beta-silicon nitride, input structure in space group P63/m | DFT (PBEsol) | total energy with respect to the P31c structure: -0.32 meV atom⁻¹